DFT results

Crystal	Symmetry	System	Functional	Result
TaNbMoMn (110)	P4mm, tetragonal	6.6 Å thick film	HSE06 hybrid DFT	calculated band gap 0.00 eV
Ru<sub>6</sub>Al<sub>5</sub>P	Immm, orthorhombic	neutral antisite Al on the Ru sublattice (next to 6 Al, 2 P and 6 Ru), supercell of 24 atoms	DFT (PBEsol)	density of states within about 0.4 eV of the Fermi level 0.296 states/eV per atom
HfTeSe<sub>4</sub>	-	Br-for-Se substitution (next to 2 Hf and 1 Te) in a sheet, 1-in-24 replacement	DFT (PBEsol)	calculated widest gap near the Fermi level 1.034 eV; calculated gap between filled and empty levels 0.000 eV
CaZn2Si2	I4/mmm	(100) surface, 8.3 Å film	DFT (PBEsol)	work function 3.76 eV